DFT results

According to rev-vdW-DF2//r2SCAN+rVV10, the ligand transfer F* + Al(C2H5)3 → C2H5* + AlF(C2H5)2, which hands C2H5 to a top Li atom (originally bonded to 5 F) on (100) facet of LiF (1.18 nm² slab cell) (remark: r2SCAN+rVV10 missed its lab check on barriers; a higher saddle may lie on the way; a lower path may exist; the saddle covers only part of the step) has an activation energy Ea, referenced to the adsorbed state of 2.23 eV, a transition state energy with respect to the separated reactants of 1.26 eV, an activation energy of the reverse reaction, measured from an intermediate of 1.35 eV and an overall energy barrier, desorption included (largest energy rise from any state to any later state) of 2.59 eV.

At the ωB97M-V//r2SCAN+rVV10 level, the etch step (*O)3SiF + HF(g) + NH3(g) → (*O)2SiF2 + *OH + NH3(g) (HF breaking the Si-O back bond, with NH3 as the proton's relay) on amorphous SiO2 surface with 4.1 OH nm⁻² (initial Si site coordination: 1 F at 1.59 Å + 3 O at 1.60/1.63/1.63 Å, A_cell = 1.45 nm²) (remark: r2SCAN+rVV10 missed its lab check on barriers; one patch of a glass that a learned potential made; one site of one small amorphous model; the reference surface relaxed to a lower form; the surface is metastable, as it has a lower form) shows an activation energy Ea, referenced to the adsorbed state of 0.49 eV, a transition state energy with respect to the separated reactants of -1.00 eV and a transition-state energy relative to the adsorbed products of 0.70 eV.

According to RPBE//r2SCAN+rVV10, the etch step (*C)3CH + I(g) → (*C)3C• + HI(g) (I• taking H) on C(111):H diamond surface, one H per top C atom (0.88 nm² slab cell) (remark: r2SCAN+rVV10 missed its lab check on barriers; no saddle was found; semilocal DFT tends to lower or remove radicals' barriers; the gas has taken charge in one state, which semilocal DFT tends to put too low) has an activation energy Ea, referenced to the adsorbed state of 1.42 eV.

According to RPBE//r2SCAN+rVV10, the reaction O-H* + O-Zr(NEtMe)3* → (O)2Zr(NEtMe)2* + HNEtMe (later ligand exchange; following O-H* + Zr(NEtMe)4 → O-Zr(NEtMe)3* + HNEtMe; the grafted Zr is bonded to one O and two OH of the surface) on hydroxylated α-Al2O3(0001), with 15.3 bridging OH per nm² (A_cell = 1.37 nm²) (remark: r2SCAN+rVV10 missed its lab check on barriers) has an Ea of 0.13 eV and a reverse energy barrier from the product state before desorption of 0.37 eV.

At the HSE06-D3(BJ)//r2SCAN+rVV10 level, the reaction N-ZrCl2(NH2)* + NH3 → N-ZrCl(NH2)2* + HCl (co-reactant's ligand exchange; following N-H* + ZrCl4 → N-ZrCl3* + HCl and then N-ZrCl3* + NH3 → N-ZrCl2(NH2)* + HCl; the grafted Zr is bonded to one N and three NH2 of the surface) on β-phase Si3N4(0001) at coverages of 6.0 NH2 nm⁻² and 6.0 NH nm⁻² (A_cell = 1.50 nm²) (remark: r2SCAN+rVV10 missed its lab check on barriers) shows a forward barrier from the adsorbed state of 0.98 eV, a TS energy relative to isolated reactants of 0.49 eV, a reverse energy barrier from the product state before desorption of 0.90 eV and an overall activation energy (maximum energy increase from any state to any later state, including desorption) of 1.88 eV.

According to r2SCAN+rVV10, the etch step Cl2(g) → Cl (on a further Si and a further Si) + Cl (on the site's own Si), with the surface's Si-Si parted (the first reaction of Cl2 near the Si-Si back bond of (*Si)2SiF2; once the site has reacted with 1 F2) on Si(100)-(2×1):F with one F per dimer atom (A_cell = 1.18 nm²) (remark: this method missed its lab check on barriers; a lower path may exist; another bond may react more easily) has a forward barrier from the adsorbed state of 0.35 eV, a TS energy relative to isolated reactants of 0.12 eV, a backward activation energy Ea,b of 1.50 eV and a ΔE‡_overall (maximum of Ej − Ei with state j after state i) of 0.35 eV.

According to RPBE//r2SCAN+rVV10, the reaction ZrCl4 → ZrCl3* + Cl* (dissociative adsorption) on anatase TiO2(101), bare (A_cell = 1.16 nm²) (remark: r2SCAN+rVV10 missed its lab check on barriers; a higher saddle may lie on the way) has a forward barrier from the adsorbed state of 0.36 eV, a TS energy relative to isolated reactants of 0.14 eV and a barrier ΔE‡ to the back reaction of 0.16 eV.

According to r2SCAN+rVV10, the ligand transfer F* + HCOOH → HCOO* + HF, which hands HCOO to a top Zn atom (originally bonded to 5 F) on ZnF2(110) (1.65 nm² cell) (remark: this method missed its lab check on barriers) has an activation energy Ea, referenced to the adsorbed state of 0.83 eV, a transition state energy with respect to the separated reactants of -0.61 eV and a transition-state energy relative to the adsorbed products of 0.31 eV.

At the RPBE//r2SCAN+rVV10 level, the reaction O-H* + ZnCl2 → O-ZnCl* + HCl (first ligand exchange) on hydroxylated β-Ga2O3(010) surface (5.8 terminal OH nm⁻², 5.8 bridging OH nm⁻²) (in-plane supercell area 1.37 nm²) (remark: r2SCAN+rVV10 missed its lab check on barriers; a higher saddle may lie on the way; a lower path may exist; the saddle covers only a later part of the step) shows an Ea (relative to the adsorbed state) of 1.55 eV.

At the RPBE//r2SCAN+rVV10 level, the reaction O-H* + Si2Cl6 → O-Si(SiCl3)Cl2* + HCl (first ligand exchange; SiCl3 = trichlorosilyl) on hydroxylated ZrO2(-111) of the monoclinic phase, with 4.5 bridging OH groups per nm² (A_cell = 1.33 nm²) (remark: r2SCAN+rVV10 missed its lab check on barriers; a higher saddle may lie on the way; the saddle covers only part of the step) shows a forward barrier from the adsorbed state of 0.95 eV, a TS energy relative to isolated reactants of 0.69 eV and an overall activation energy (maximum energy increase from any state to any later state, including desorption) of 0.95 eV.

According to HSE06-D3(BJ)//r2SCAN+rVV10, the reaction Ga(C2H5)3(g) + NH2* → NH(Ga(C2H5)2)* + C2H6(g) (exchange with a surface group; the two bonds swap partners) at a surface In atom on H-passivated InN(0001), except at the reaction site (3/4 ML H, with an H-terminated In neighbour, 1.30 nm² supercell) (remark: not checked against measurements; a higher saddle may lie on the way; a lower path may exist; the saddle covers only a later part of the step; the surface rearranged as it relaxed) has an activation energy from the start of the reaction path of 1.90 eV and an ETS relative to separated reactants of -0.87 eV.

At the r2SCAN+rVV10 level, the etch step (*C)3Si• + CCl4(g) → (*C)3SiCl + CCl3(g) (the dangling bond taking Cl from CCl4) on 4H-SiC(0001) with a single hydrogen atom chemisorbed on each first-layer Si atom (A_cell = 0.98 nm²) (remark: this method missed its lab check on barriers; no saddle was found; on the hexagonally stacked one of this polytype's two terraces; semilocal DFT tends to lower or remove radicals' barriers) shows an activation energy relative to the start of the reaction path of 0.00 eV and an overall activation energy (maximum energy rise from any state to any later state, desorption included) of 0.27 eV.

According to r2SCAN+rVV10, the etch step SF6(g) → 2 F (each on 1 Ti) + SF4 (on 1 Ti), where the SF4 is held only through its F, with no bond from its S to the surface (SF6 breaking its S-F bond) on bare TiC(100) surface (1.21 nm² slab cell) (remark: not checked against measurements; a lower path may exist) has an activation energy Ea, referenced to the adsorbed state of 0.34 eV, a transition state energy with respect to the separated reactants of 0.04 eV, an activation barrier in the reverse direction of 2.83 eV and a maximum energy climb along the reaction path, from any state to a later one of 0.34 eV.

At the RPBE//r2SCAN+rVV10 level, the reaction H2S(g) → SH* + H* (dissociative adsorption; SH goes to the Al atom and H to the Sb atom) at two bonded surface atoms (bare Al and bare Sb) on clean AlSb (110) facet (in-plane supercell area 1.61 nm²) (remark: r2SCAN+rVV10 missed its lab check on barriers) shows an Ea (relative to the adsorbed state) of 0.76 eV, an ETS relative to separated reactants of 0.32 eV and a ΔE‡_rev of 0.62 eV.

At the HSE06-D3(BJ)//r2SCAN+rVV10 level, the ligand transfer F* + TiCl4 → Cl* + TiFCl3, which hands Cl to a top Sn atom (originally bonded to 6 F; already with 1 Cl in place of as many F) on (001) facet of SnF4 (1.65 nm² slab cell) (remark: r2SCAN+rVV10 missed its lab check on barriers; a lower path may exist; the saddle may be that of another motion) shows an activation energy Ea, referenced to the adsorbed state of 0.79 eV, a transition state energy with respect to the separated reactants of 0.39 eV and a transition-state energy relative to the adsorbed products of 0.11 eV.

According to rev-vdW-DF2//r2SCAN+rVV10, the etch step *Ta + *OH + HCl(g) + H2O(g) → *Ta-Cl + H2O(g) + H2O(g) (HCl turning OH into H2O, with H2O as the proton's relay) on a-Ta2O5 surface with OH coverage of 4.7 nm⁻² (one Ta whose initial Ta–O distances are 1.90, 1.90, 1.90, 2.04, 2.09, 2.10 Å, in a 1.27 nm² cell) (remark: not checked against measurements; a higher saddle may lie on the way; one patch of a glass that a learned potential made; the saddle covers only a later part of the step; the surface is metastable, as it has a lower form) has a forward barrier from the adsorbed state of 0.14 eV and a TS energy relative to isolated reactants of -0.99 eV.